When the 4H-copper (0001) surface (10.4 Å thick) is calculated with PBEsol+D3(BJ) (remark: doubtful: the k-mesh, or the interpolation on it, may be too coarse), the work function is 5.03 eV. When Cu (fcc, Fm-3m) is measured, the work function is 4.4 eV (polycrystal).
When the rock-salt indium nitride (110) surface in Fm-3m, cubic (9.8 Å thick) is calculated with PBEsol, the surface energy per unit area is 1.66 J/m².
When the Co3La2 (110) surface in Cmce, orthorhombic (8.5 Å thick) is calculated with r2SCAN (remark: doubtful: it includes the strain energy of another functional's geometry), the surface energy per unit area is 1.14 J/m².
We ran PET-OMat-S (machine-learned potential) on a neutral germanium interstitial (Ge_i) in Ge4N4OS in Cm, monoclinic (30-atom cell, chemical potentials of the pure elements) and found that its ΔEf is 2.83 eV.
We ran r2SCAN on the (11-20) surface plane of titanium aluminide (TiAl) in P-6m2, hexagonal (7.2 Å thick) and found that its average DOS within approximately ±0.2 eV of the Fermi level is 0.744 states/eV per atom.
We ran PBEsol on osbornite (titanium nitride) and found that its cell length a is 4.204 Å, its mass per unit volume is 5.531 g cm⁻³, its mean nearest-neighbour (NN) spacing is 2.102 Å and its min. internuclear distance is 2.102 Å. In experiments on it, a = 4.23 Å and the density is 5.43 g/cm³ (theoretical (fully dense) value).
We ran PBEsol on SnGeSi4O12 in C222, orthorhombic and found that its highest Gamma-point phonon wavenumber of the calculated cell is 1221 cm^-1.
We ran r2SCAN on the VRu3Zr3Si2 (10-10) surface in P-62m, hexagonal (11.5 Å thick) and found that its average DOS within approximately ±0.2 eV of the Fermi level is 0.777 states/eV per atom.
We ran LDA on a nanosheet of BeSiCTe in R3m, rhombohedral (thickness 1 layer) (remark: doubtful) and found that its electron affinity (EA) is 4.90 eV.
We ran rev-vdW-DF2 on SnPbSe3 in R3m, rhombohedral and found that its volume is 27.2 Å³/atom.
When the beta-yttrium disilicate (110) surface in C2/m, monoclinic (16.3 Å thick) is calculated with MACE-MPA-0+D3(BJ) (machine-learned potential), the surface energy per unit area is 1.24 J/m².
We ran PBE on ordered Cd0.75Zn0.25Te in P3m1, trigonal and found that its calculated max. energy gap near EF is 0.584 eV and its calculated HOMO-LUMO gap is 0.584 eV.